Computed values

compound, symmetry, functional, formation energy referenced to the P63mc phases of ZrS2 and HfS2 [meV per atom]
Hf3ZrS8, Cm, rev-vdW-DF2, 0.579